Calculated properties

AlB2-type YbSi2 by r2SCAN → free-carrier plasma frequency 3.88 eV, RMS Fermi velocity 5.17 ×10⁵ m/s, ρ0 × λ 18.1 ×10⁻¹⁶ Ω m², min. plasma freq. 3.24 eV, maximum plasma frequency 4.16 eV, ρλ along the most favorable axis 16.4 ×10⁻¹⁶ Ω m²